Simulation summary

Compound  Symmetry  System  Functional  Remark  Maximum stable charge state [e]  Minimum stable charge state [e]
Ge4SeS3  P-1, #2  Sb on the Ge site, atomically ordered alloy, substitution at the 2i Wyckoff site, 3 neighbouring S atoms, average site–S distance 2.44 Å  DD-RSH-CAM  this method missed its lab check  1  -1
zincblende ZnS  F-43m, #216  Te on the S site  DFT-HSE06  a charge may not be stable  1  0.00